Calculated properties

According to r2SCAN+rVV10, Sr3Pd3Sn in Cmcm has a crystal density of 6.42 g/cm^3, an energy above the lowest-energy combination of other phases of 47 meV atom⁻¹, a cohesive energy per atom of 3.91 eV per atom and a DOS at EF of 0.51 per eV per atom. According to r2SCAN+U, Sr2Fe2OSe2F2 in I4/mmm has a crystal density of 5.25 g/cm^3. According to r2SCAN+D4, PrO(NO3) in Aem2 has a crystal density of 4.56 g/cm^3 and an energy above the lowest-energy combination of other phases of 34 meV atom⁻¹. According to r2SCAN+rVV10, Ca2CuO2Br2 in I4/mmm has a crystal density of 4.38 g/cm^3, an energy above the lowest-energy combination of other phases of -15 meV atom⁻¹ and a cohesive energy per atom of 4.66 eV per atom. According to GGA-PBEsol, CaAl4 in I4/mmm has a crystal density of 2.37 g/cm^3, an energy above the lowest-energy combination of other phases of 31 meV atom⁻¹ and a DOS at EF of 0.32 per eV per atom. As measured, CaAl4 (phase not stated) has a density of 2.33 g/cm³ (X-ray density). According to r²SCAN, SrAuO2 in C2/m has a crystal density of 8.31 g/cm^3, an energy above the lowest-energy combination of other phases of 49 meV atom⁻¹ and a cohesive energy per atom of 4.41 eV per atom. According to r²SCAN, CaAl2Se2S2 in Cccm has a crystal density of 3.16 g/cm^3, an energy above the lowest-energy combination of other phases of 15 meV atom⁻¹ and a cohesive energy per atom of 4.40 eV per atom. At the r²SCAN level, LuTa3O9 in P21/m shows a crystal density of 9.57 g/cm^3, an energy above the lowest-energy combination of other phases of 5 meV atom⁻¹ and a cohesive energy per atom of 7.42 eV per atom. According to r2SCAN+rVV10, GeTe3 in P1 has a crystal density of 6.07 g/cm^3, an energy above the lowest-energy combination of other phases of 72 meV atom⁻¹ and a cohesive energy per atom of 2.86 eV per atom. According to r2SCAN+rVV10, Rb2PdSe2 in Immm has a crystal density of 5.02 g/cm^3, an energy above the lowest-energy combination of other phases of -53 meV atom⁻¹ and a cohesive energy per atom of 3.35 eV per atom. At the r²SCAN level, Pt15WSe16 in Fmm2 shows a crystal density of 10.45 g/cm^3, an energy above the lowest-energy combination of other phases of 121 meV atom⁻¹ and a cohesive energy per atom of 4.46 eV per atom. According to LDA, Sc15In16VS48 in P1 has a crystal density of 3.88 g/cm^3 and an energy above the lowest-energy combination of other phases of 78 meV atom⁻¹.